Formula  System  Method  Remark  Quadrupole coupling C_Q of ¹⁷O [MHz]
non-crystalline InGaZnO4  O atom (bonded to 1 In, 1 Ga and 2 Zn; to 1 In, 1 Ga and 1 Zn without the defect; 3.73 Å from the defect) at an O vacancy holding one H (charge -1; as H on metal; the missing O was bonded to 1 In, 1 Ga and 1 Zn; nearest metals In at 1.8 Å, Zn at 1.9 Å, Ga at 2.1 Å, In at 2.7 Å and In at 3.5 Å)  LAK on r²SCAN geometries  such values missed their lab check; a learned potential made the glass; it may ionize in a larger cell; metals trap two of the electrons, and in HSE06 such forms are almost never as stable as charge +1  -1.96